Relaxed structures from a DFT study of interstitial Ag at the Te core of the Frank partial of interstitial type in CdTe (F-43m)

They can include metastable forms and reference structures, such as a clean host or a free molecule. Learned potentials proposed many of the starting structures, and made any amorphous part.

The host after the guest has left (312 Cd and 312 Te atoms), relaxed in r2SCAN:
624
Lattice="24.1519 -24.6526 0.0031 23.9229 24.6526 -0.1369 0 0 18.5481" pbc="T T T"
Cd 41.635 2.275 -0.068
Te 33.547 3.312 -0.068
Cd 28.041 4.219 -0.052
Cd 35.85 5.064 -0.067
Te 19.864 7.123 -0.057
Te 28.047 7.077 -0.084
Cd 22.594 7.999 -0.069
Cd 30.723 8.102 -0.108
Te 22.67 10.849 -0.091
Cd 25.366 11.778 -0.103
Cd 17.403 12.167 -0.071
Cd 27.908 -18.447 -0.012
Te 27.916 -15.629 -0.023
Cd 30.61 -14.795 -0.019
Te 14.67 -12.499 -0.005
Te 30.628 -11.978 -0.031
Te 22.629 -11.836 -0.031
Cd 33.396 -11.373 -0.044
Cd 25.3 -10.868 -0.031
Te 9.503 -9.477 0.004
Te 33.355 -8.52 -0.039
Cd 12.031 -8.11 0.003
Te 25.337 -8.027 -0.038
Cd 36.131 -7.968 -0.02
Cd 19.92 -7.17 -0.034
Cd 28.043 -7.134 -0.035
Te 12.195 -5.277 0.019
Cd 6.743 -5.133 0
Te 36.078 -5.09 0.023
Te 19.951 -4.309 -0.043
Te 28.103 -4.282 -0.034
Cd 30.843 -3.448 -0.028
Cd 22.63 -3.325 -0.041
Te 6.702 -2.319 0.012
Cd 4.048 -1.419 0.001
Te 30.859 -0.56 0.005
Te 22.615 -0.465 -0.041
Cd 17.052 0.244 -0.033
Cd 33.582 0.344 -0.012
Cd 25.338 0.441 -0.029
Te 17.058 3.289 -0.031
Te 25.318 3.296 -0.05
Cd 19.786 4.242 -0.043
Te 9.001 5.091 -0.007
Te 11.845 8.534 -0.003
Cd 14.685 8.741 -0.034
Te 14.625 11.609 -0.038
Cd 11.683 5.784 0.195
Cd 37.715 1.99 1.034
Cd 40.477 -1.38 2.028
Cd 13.452 -0.29 2.027
Te 43.096 -2.353 2.128
Te 7.792 1.465 2.078
Te 40.225 -5.821 2.186
Cd 42.976 -5.159 2.177
Te 15.998 -4.646 2.238
Te 40.299 1.403 2.223
Cd 5.139 2.393 2.247
Cd 45.52 2.385 2.17
Cd 32.141 4.274 2.246
Te 37.387 4.511 2.229
Cd 39.939 5.78 2.152
Te 23.968 7.065 2.247
Te 32.106 7.178 2.211
Cd 26.674 8.006 2.235
Cd 34.557 8.691 2.16
Te 26.728 10.857 2.215
Te 18.628 11.044 2.248
Te 34.687 11.539 2.181
Cd 21.361 11.841 2.23
Cd 29.396 11.884 2.2
Te 21.398 14.679 2.206
Te 29.452 14.739 2.19
Cd 24.091 15.583 2.198
Cd 16.076 16.016 2.221
Cd 32.032 15.97 2.186
Te 24.097 18.416 2.18
Cd 26.75 19.401 2.19
Cd 24.118 23.227 2.168
Te 24.236 -23.254 2.344
Te 21.379 -19.452 2.304
Te 29.198 -19.441 2.294
Cd 24.004 -18.437 2.307
Te 15.994 -16.055 2.306
Te 31.909 -15.789 2.294
Te 23.959 -15.61 2.299
Cd 18.592 -14.889 2.294
Cd 26.62 -14.656 2.301
Te 34.681 -12.38 2.301
Te 18.636 -12.054 2.288
Te 26.63 -11.826 2.29
Cd 13.278 -11.719 2.319
Cd 29.335 -10.965 2.291
Cd 21.257 -10.935 2.286
Te 37.419 -9.071 2.294
Te 13.411 -8.875 2.336
Te 21.304 -8.089 2.277
Te 29.364 -8.127 2.285
Cd 15.933 -7.505 2.276
Cd 32.113 -7.379 2.275
Cd 23.976 -7.097 2.28
Te 8.189 -5.848 2.319
Cd 10.754 -4.571 2.321
Te 32.143 -4.51 2.292
Te 24.025 -4.247 2.272
Cd 18.568 -3.402 2.287
Cd 26.733 -3.336 2.284
Te 2.831 -2.415 2.339
Cd 7.954 -1.317 2.313
Te 34.906 -0.885 2.345
Te 18.503 -0.517 2.304
Te 26.753 -0.48 2.285
Cd 29.478 0.42 2.319
Cd 21.208 0.454 2.277
Te 21.179 3.319 2.283
Te 29.444 3.286 2.267
Cd 23.917 4.211 2.272
Cd 15.948 4.521 2.284
Cd 7.718 6.057 2.309
Te 15.803 7.449 2.285
Cd 18.576 8.187 2.263
Cd 10.513 9.447 2.348
Cd 13.335 12.719 2.281
Cd 34.924 -3.826 2.357
Te 10.787 -1.688 2.356
Te 12.992 4.486 2.397
Te 11.649 2.031 2.458
Cd 37.065 0.026 4.031
Cd 9.178 2.36 4.325
Te 39.036 -2.058 4.357
Cd 38.906 -4.845 4.508
Cd 44.37 -1.425 4.455
Te 44.258 1.383 4.469
Te 41.37 5.082 4.479
Te 35.958 7.914 4.475
Cd 30.725 8.104 4.53
Cd 38.48 9.29 4.49
Te 22.679 10.854 4.547
Te 30.765 10.979 4.519
Cd 25.374 11.787 4.533
Cd 33.295 12.336 4.499
Te 25.42 14.63 4.516
Te 17.367 14.985 4.54
Cd 28.084 15.626 4.509
Cd 20.112 15.691 4.524
Te 20.115 18.51 4.494
Te 28.095 18.466 4.501
Cd 22.797 19.4 4.495
Te 22.844 22.228 4.474
Cd 25.545 -22.256 4.642
Te 25.301 -19.431 4.616
Cd 20.06 -18.52 4.621
Cd 27.94 -18.468 4.624
Te 19.989 -15.706 4.615
Te 27.924 -15.646 4.616
Cd 30.618 -14.812 4.622
Cd 22.624 -14.663 4.613
Te 14.682 -12.518 4.624
Te 30.626 -11.989 4.608
Te 22.625 -11.831 4.608
Cd 33.378 -11.327 4.611
Cd 17.238 -11.224 4.605
Cd 25.297 -10.864 4.607
Te 9.507 -9.471 4.64
Te 33.351 -8.487 4.604
Te 17.329 -8.376 4.584
Te 25.337 -8.024 4.602
Cd 36.134 -7.961 4.619
Cd 19.928 -7.187 4.597
Cd 28.043 -7.13 4.603
Cd 6.783 -5.09 4.644
Te 19.976 -4.328 4.585
Te 28.102 -4.279 4.605
Cd 14.661 -3.752 4.558
Cd 30.843 -3.449 4.612
Cd 22.648 -3.326 4.592
Cd 4.109 -1.396 4.64
Te 14.479 -0.887 4.571
Te 30.859 -0.56 4.643
Te 22.641 -0.468 4.579
Cd 33.585 0.342 4.624
Cd 17.101 0.429 4.626
Cd 25.358 0.444 4.602
Cd 41.608 2.282 4.558
Te 25.329 3.298 4.588
Te 33.544 3.309 4.57
Cd 19.77 4.249 4.607
Cd 28.049 4.223 4.584
Te 9.071 5.133 4.594
Cd 35.849 5.054 4.57
Te 19.872 7.129 4.578
Te 28.05 7.08 4.554
Cd 22.599 8.002 4.565
Te 11.846 8.373 4.63
Cd 14.661 8.729 4.624
Te 14.608 11.595 4.595
Cd 17.386 12.154 4.566
Cd 12.018 -8.066 4.652
Te 12.131 -5.211 4.699
Te 36.08 -5.083 4.659
Te 6.793 -2.26 4.68
Te 4.049 1.426 4.652
Te 17.02 3.365 4.657
Cd 11.865 5.569 4.877
Cd 11.6 -1.402 4.973
Cd 37.711 1.987 5.714
Cd 40.476 -1.38 6.673
Te 40.225 -5.825 6.825
Cd 42.975 -5.162 6.817
Te 43.094 -2.356 6.774
Cd 45.511 2.385 6.773
Cd 39.944 5.784 6.796
Te 32.105 7.176 6.848
Cd 34.558 8.685 6.796
Te 34.684 11.534 6.816
Cd 29.394 11.881 6.838
Te 21.403 14.686 6.842
Te 29.446 14.735 6.83
Cd 24.095 15.588 6.833
Cd 32.028 15.952 6.825
Te 24.1 18.42 6.813
Cd 26.755 19.401 6.813
Cd 24.118 23.213 6.785
Te 24.224 -23.268 6.912
Te 21.382 -19.451 6.934
Cd 24.008 -18.439 6.924
Te 15.993 -16.05 6.95
Te 31.932 -15.817 6.919
Te 23.956 -15.612 6.928
Cd 18.59 -14.884 6.932
Cd 26.616 -14.656 6.927
Te 34.681 -12.381 6.921
Te 18.631 -12.049 6.927
Te 26.629 -11.826 6.924
Cd 13.281 -11.739 6.937
Cd 29.333 -10.966 6.924
Cd 21.254 -10.933 6.928
Te 37.418 -9.073 6.931
Te 13.424 -8.898 6.944
Te 21.3 -8.086 6.922
Te 29.361 -8.128 6.923
Cd 15.949 -7.533 6.906
Cd 32.109 -7.381 6.932
Cd 23.972 -7.094 6.92
Te 16.028 -4.682 6.861
Te 32.139 -4.513 6.935
Te 24.021 -4.244 6.917
Cd 18.58 -3.403 6.892
Cd 26.731 -3.335 6.925
Te 2.834 -2.416 6.941
Te 18.559 -0.521 6.89
Te 26.749 -0.479 6.929
Cd 21.245 0.455 6.893
Te 40.31 1.403 6.868
Te 8.21 1.513 6.884
Cd 5.495 2.36 6.91
Te 21.193 3.319 6.911
Te 29.443 3.285 6.907
Te 12.856 3.958 6.913
Cd 23.925 4.217 6.905
Cd 32.139 4.272 6.886
Te 37.387 4.523 6.87
Te 5.07 5.169 6.924
Cd 7.73 6.016 6.917
Te 23.967 7.069 6.886
Te 15.837 7.471 6.915
Cd 26.673 8.007 6.872
Cd 18.588 8.195 6.899
Cd 10.537 9.45 6.919
Te 26.727 10.857 6.854
Te 18.637 11.054 6.881
Cd 21.367 11.849 6.865
Cd 13.335 12.715 6.919
Cd 16.075 16.012 6.858
Te 8.184 -5.87 6.964
Cd 34.921 -3.836 6.996
Cd 8.126 -1.33 6.98
Te 34.891 -0.896 6.986
Cd 29.476 0.419 6.958
Cd 15.611 4.547 6.951
Cd 10.695 -4.504 7.065
Te 10.829 -1.723 7.528
Cd 37.059 0.021 8.649
Te 14.56 -0.898 8.711
Cd 11.837 5.624 8.891
Te 39.027 -2.063 8.995
Cd 38.9 -4.852 9.144
Cd 44.386 -1.426 9.091
Te 3.996 1.425 9.142
Te 44.285 1.384 9.096
Te 41.38 5.078 9.116
Te 35.957 7.92 9.115
Cd 38.475 9.306 9.131
Cd 33.293 12.323 9.14
Cd 28.075 15.621 9.149
Te 20.122 18.512 9.132
Te 28.073 18.459 9.137
Cd 22.805 19.405 9.132
Te 22.863 22.233 9.11
Cd 25.501 -22.248 9.197
Te 25.291 -19.424 9.241
Cd 27.931 -18.464 9.227
Te 27.927 -15.644 9.236
Cd 30.622 -14.81 9.22
Cd 22.627 -14.669 9.248
Te 30.628 -11.989 9.238
Te 22.626 -11.836 9.244
Cd 17.233 -11.227 9.247
Cd 25.297 -10.867 9.243
Te 33.351 -8.519 9.246
Te 17.328 -8.378 9.23
Te 25.335 -8.026 9.239
Cd 19.92 -7.17 9.238
Cd 28.041 -7.134 9.243
Te 19.954 -4.31 9.228
Te 28.102 -4.282 9.244
Cd 14.667 -3.697 9.158
Cd 22.632 -3.323 9.233
Te 6.726 -2.275 9.248
Te 22.622 -0.465 9.23
Cd 17.058 0.285 9.216
Cd 25.343 0.441 9.244
Cd 41.633 2.278 9.198
Te 17.03 3.306 9.179
Te 25.321 3.296 9.229
Te 33.546 3.31 9.209
Cd 19.75 4.24 9.213
Cd 28.043 4.219 9.224
Cd 35.848 5.061 9.211
Te 19.869 7.122 9.217
Te 28.047 7.077 9.191
Cd 22.594 7.999 9.205
Cd 30.723 8.099 9.168
Te 11.853 8.405 9.214
Cd 14.674 8.73 9.212
Te 22.673 10.851 9.186
Te 30.763 10.973 9.156
Te 14.614 11.598 9.234
Cd 25.368 11.782 9.173
Cd 17.391 12.157 9.197
Te 25.413 14.625 9.155
Te 17.37 14.987 9.177
Cd 20.115 15.693 9.16
Cd 20.069 -18.519 9.256
Te 19.99 -15.705 9.251
Te 14.668 -12.502 9.268
Cd 33.392 -11.371 9.259
Te 9.504 -9.488 9.278
Cd 12.042 -8.147 9.281
Cd 36.128 -7.97 9.256
Te 12.23 -5.321 9.294
Cd 6.757 -5.097 9.268
Te 36.075 -5.092 9.299
Cd 30.842 -3.446 9.252
Cd 4.06 -1.392 9.27
Te 30.859 -0.559 9.283
Cd 33.585 0.343 9.266
Te 9.056 5.166 9.253
Cd 9.268 2.391 9.402
Cd 37.715 1.989 10.32
Te 11.871 1.964 10.91
Cd 13.582 -0.578 11.222
Cd 40.475 -1.381 11.304
Te 43.093 -2.357 11.403
Cd 45.541 2.383 11.401
Te 12.976 4.489 11.358
Cd 39.942 5.782 11.425
Cd 34.558 8.685 11.438
Cd 24.12 23.229 11.43
Te 24.259 -23.251 11.531
Cd 15.934 -7.52 11.538
Te 40.221 -5.832 11.462
Cd 42.97 -5.164 11.451
Te 16.001 -4.665 11.485
Te 18.511 -0.516 11.549
Cd 21.212 0.457 11.544
Te 7.712 1.438 11.531
Te 40.307 1.402 11.494
Cd 5.072 2.406 11.535
Te 21.164 3.321 11.542
Te 29.443 3.285 11.544
Cd 23.905 4.21 11.543
Cd 32.14 4.271 11.524
Cd 15.919 4.509 11.497
Te 37.389 4.514 11.505
Cd 7.694 6.091 11.545
Te 23.965 7.063 11.523
Te 32.105 7.175 11.487
Te 15.803 7.442 11.544
Cd 26.672 8.005 11.509
Cd 18.572 8.184 11.529
Te 26.728 10.855 11.49
Te 18.622 11.041 11.519
Te 34.686 11.532 11.458
Cd 21.355 11.84 11.503
Cd 29.395 11.884 11.474
Te 21.396 14.678 11.481
Te 29.453 14.739 11.464
Cd 24.088 15.585 11.472
Cd 16.067 16.005 11.494
Cd 32.032 15.976 11.454
Te 24.099 18.418 11.452
Cd 26.752 19.407 11.453
Te 21.386 -19.453 11.57
Te 29.181 -19.432 11.56
Cd 24.011 -18.44 11.564
Te 15.994 -16.052 11.582
Te 31.912 -15.767 11.556
Te 23.962 -15.613 11.563
Cd 18.59 -14.883 11.57
Cd 26.625 -14.661 11.555
Te 34.687 -12.461 11.563
Te 18.63 -12.048 11.567
Te 26.63 -11.83 11.559
Cd 13.28 -11.735 11.599
Cd 29.335 -10.974 11.56
Cd 21.253 -10.934 11.56
Te 37.411 -9.088 11.568
Te 13.416 -8.895 11.62
Te 21.297 -8.087 11.554
Te 29.363 -8.134 11.559
Cd 32.111 -7.381 11.559
Cd 23.97 -7.096 11.556
Te 8.197 -5.844 11.58
Cd 10.775 -4.578 11.579
Te 32.142 -4.513 11.57
Te 24.018 -4.247 11.551
Cd 34.923 -3.829 11.634
Cd 18.561 -3.401 11.553
Cd 26.728 -3.337 11.56
Te 2.836 -2.407 11.592
Te 10.821 -1.724 11.586
Cd 8.001 -1.35 11.566
Te 34.906 -0.887 11.625
Te 26.749 -0.482 11.563
Cd 29.474 0.419 11.595
Cd 10.551 9.342 11.582
Cd 13.324 12.703 11.552
Cd 37.061 0.026 13.317
Te 39.035 -2.061 13.634
Cd 44.375 -1.423 13.724
Te 44.283 1.387 13.714
Te 41.375 5.083 13.75
Te 22.851 22.232 13.74
Cd 38.905 -4.849 13.782
Cd 14.659 -3.832 13.83
Te 14.524 -0.983 13.806
Cd 41.632 2.284 13.817
Te 33.546 3.307 13.846
Cd 35.854 5.05 13.848
Te 28.047 7.078 13.828
Te 35.96 7.911 13.753
Cd 22.591 7.996 13.838
Cd 30.723 8.102 13.804
Cd 38.482 9.289 13.77
Te 22.672 10.848 13.82
Te 30.763 10.978 13.793
Cd 25.368 11.782 13.807
Cd 17.359 12.13 13.834
Cd 33.291 12.337 13.773
Te 25.415 14.625 13.789
Te 17.354 14.964 13.813
Cd 28.078 15.621 13.781
Cd 20.098 15.683 13.796
Te 20.112 18.503 13.766
Te 28.086 18.461 13.768
Cd 22.794 19.401 13.764
Cd 25.433 -22.254 13.888
Te 25.282 -19.426 13.889
Cd 20.065 -18.518 13.887
Cd 27.919 -18.454 13.89
Te 19.993 -15.704 13.886
Te 27.916 -15.635 13.882
Cd 30.612 -14.812 13.885
Cd 22.629 -14.665 13.88
Te 14.684 -12.519 13.908
Te 30.63 -11.989 13.879
Te 22.625 -11.832 13.88
Cd 33.395 -11.367 13.865
Cd 17.234 -11.211 13.885
Cd 25.297 -10.868 13.877
Te 9.501 -9.472 13.91
Te 33.354 -8.519 13.873
Te 17.316 -8.361 13.87
Cd 12.013 -8.071 13.928
Te 25.334 -8.027 13.875
Cd 36.131 -7.971 13.892
Cd 19.919 -7.184 13.874
Cd 28.041 -7.134 13.876
Cd 6.779 -5.111 13.909
Te 36.079 -5.092 13.933
Te 19.96 -4.323 13.862
Te 28.098 -4.283 13.88
Cd 30.839 -3.45 13.887
Cd 22.634 -3.326 13.868
Te 6.784 -2.286 13.92
Cd 4.11 -1.404 13.906
Te 30.855 -0.562 13.919
Te 22.628 -0.467 13.857
Cd 33.579 0.34 13.899
Cd 17.084 0.354 13.877
Cd 25.348 0.441 13.877
Te 3.918 1.414 13.893
Cd 8.836 2.268 13.939
Te 16.997 3.334 13.886
Te 25.32 3.296 13.859
Cd 19.757 4.238 13.865
Cd 28.041 4.22 13.858
Te 8.893 5.095 13.881
Cd 11.684 5.318 13.857
Te 19.861 7.12 13.85
Te 11.819 8.203 13.874
Cd 14.611 8.689 13.857
Te 14.581 11.554 13.869
Te 12.12 -5.229 13.969
Te 11.64 1.86 14.001
Cd 11.496 -1.002 14.198
Cd 37.732 1.98 14.999
Cd 40.484 -1.379 15.942
Te 43.103 -2.354 16.045
Cd 45.478 2.384 16.048
Te 40.226 -5.829 16.098
Cd 42.977 -5.161 16.089
Te 40.34 1.406 16.131
Te 37.395 4.52 16.146
Cd 39.951 5.782 16.07
Te 32.105 7.177 16.122
Cd 26.67 8.005 16.146
Cd 34.557 8.69 16.069
Cd 10.539 9.381 16.139
Te 26.725 10.855 16.126
Te 34.683 11.538 16.09
Cd 21.365 11.847 16.136
Cd 29.392 11.883 16.111
Te 21.397 14.684 16.114
Te 29.447 14.737 16.102
Cd 24.09 15.588 16.105
Cd 16.071 16.007 16.13
Cd 32.029 15.962 16.095
Te 24.094 18.42 16.084
Cd 26.752 19.396 16.084
Cd 24.117 23.217 16.057
Te 24.188 -23.265 16.198
Te 21.372 -19.451 16.208
Te 29.186 -19.422 16.221
Cd 23.996 -18.435 16.202
Te 15.999 -16.052 16.226
Te 31.914 -15.776 16.212
Te 23.956 -15.609 16.202
Cd 18.595 -14.881 16.205
Cd 26.616 -14.654 16.202
Te 34.686 -12.432 16.18
Te 18.631 -12.045 16.203
Te 26.63 -11.825 16.197
Cd 13.279 -11.73 16.217
Cd 29.335 -10.968 16.194
Cd 21.255 -10.932 16.201
Te 37.415 -9.084 16.204
Te 13.42 -8.889 16.228
Te 21.296 -8.085 16.196
Te 29.363 -8.131 16.194
Cd 15.941 -7.512 16.198
Cd 32.113 -7.39 16.193
Cd 23.97 -7.096 16.193
Te 8.185 -5.859 16.237
Te 16 -4.661 16.185
Te 32.139 -4.521 16.204
Te 24.016 -4.245 16.19
Cd 18.564 -3.408 16.173
Cd 26.726 -3.337 16.197
Te 2.832 -2.42 16.209
Te 18.54 -0.524 16.175
Te 26.743 -0.481 16.203
Cd 21.231 0.45 16.173
Cd 29.47 0.419 16.232
Cd 5.113 2.418 16.239
Te 21.179 3.316 16.178
Te 29.44 3.285 16.179
Cd 23.916 4.213 16.176
Cd 32.138 4.272 16.158
Cd 15.898 4.563 16.244
Cd 7.71 6.078 16.226
Te 23.962 7.065 16.159
Te 15.824 7.483 16.186
Cd 18.596 8.204 16.17
Te 18.63 11.056 16.154
Cd 13.33 12.705 16.192
Cd 10.695 -4.465 16.306
Cd 34.919 -3.841 16.268
Cd 8.049 -1.362 16.26
Te 34.888 -0.901 16.258
Te 7.729 1.438 16.329
Te 12.964 4.609 16.421
Te 10.773 -1.674 16.743
Te 12.04 2.018 16.886
Cd 37.057 0.018 17.916
Te 14.507 -0.86 18.117
Te 39.032 -2.059 18.264
Cd 38.904 -4.848 18.414
Cd 44.391 -1.422 18.365
Te 44.289 1.387 18.392
Cd 9.497 2.315 18.42
Te 41.379 5.075 18.393
Te 35.959 7.923 18.387
Cd 38.478 9.308 18.404
Te 30.763 10.977 18.429
Cd 33.292 12.333 18.412
Te 25.406 14.62 18.425
Cd 28.069 15.61 18.421
Cd 20.12 15.699 18.435
Te 28.055 18.446 18.413
Te 20.125 18.517 18.405
Cd 22.808 19.409 18.407
Te 22.87 22.238 18.389
Cd 25.376 -22.241 18.531
Te 25.27 -19.416 18.527
Cd 20.066 -18.519 18.534
Te 19.993 -15.706 18.524
Cd 22.63 -14.67 18.525
Cd 17.233 -11.22 18.523
Te 17.325 -8.37 18.515
Cd 14.634 -3.662 18.491
Te 3.843 1.396 18.523
Te 17.374 14.995 18.452
